First-principles data

When tetragonal Ba<sub>2</sub>Pd<sub>4</sub>InSb<sub>3</sub> (P-4m2) is calculated with r2SCAN meta-GGA, the volume per atom is 24.4 Å³ per atom.
We ran r²SCAN+rVV10 on monoclinic CaNd<sub>2</sub>Po<sub>4</sub> (P2/m) and found that its volume per atom is 38.3 Å³ per atom.